Computed values

Crystal, Space group, System, Method, Result
TiCsTe2(001) surface, C2/c, 11.8 Å film, hybrid DFT (HSE06), electron affinity (EA) 3.91 eV
Sr3SiO(001) surface, Pnma, 14.1 Å film, DFT (r2SCAN), ionization energy 1.80 eV
V3Mo8, C2/m, "Ti substituting for V (site 2 of 2), 1 in 9", r2SCAN+rVV10, energy of substitution -0.10 eV
Hf2YCa3As6, C2/m, -, r2SCAN+D3(BJ)+SOC, density of states within about 0.4 eV of the Fermi energy 0.270 states/eV per atom